Simulation summary

r2SCAN+U gives Cs$_4$Pu$_3$Si$_4$O$_{17}$ (P1) a mean Bader charge (Cs) of 0.89 e, a mean Bader charge (Pu) of 2.67 e, a mean Bader charge (Si) of 3.31 e and a mean Bader charge (O) of -1.46 e.